{"compound": "TiIr6Rh", "space_group": "No. 225", "system": "Fe_Rh, site fraction 1/4", "method": "HISS", "remark": "doubtful", "net spin moment of the cell [μB]": 0.643}
{"compound": "Ruddlesden-Popper Ba2ZrO4", "space_group": "I4/mmm", "system": "Hf substituting for Ba, 1 in 10", "method": "DFT-PBEsol", "remark": "doubtful: the moment doesn't fit the electron count, so bands are partly filled on this k-mesh", "net spin moment of the cell [μB]": 0.889, "largest spin moment on one atom [μB]": 0.072}